Computed values

| formula | symmetry | case | theory | remark | result |
|---|---|---|---|---|---|
| Bi2GeSb2Te7 | P-3m1 | neutral V_Te (next to 6 Bi), 36-atom supercell, referenced to the pure elements | LDA | doubtful | formation enthalpy 2.03 eV |
| indium monotelluride | P6_3/mmc | 2D slab, layer count 2 | r2SCAN+D3(BJ) | - | ionisation energy 5.30 eV |
| ordered KCl0.75Br0.25 | R-3m | S_Br, sublattice concentration 1/4 | GGA-PBEsol | - | a 4.438 angstrom; lattice parameter c 44.18 angstrom; avg. dopant–NN distance (6 neighbors) 3.217 angstrom; ΔV_atom/V_atom -0.482 % |
| CdTaVO6 | Cm | (010) surface, 5.5 Å film | GGA-PBEsol | - | calculated smallest direct gap 2.003 eV |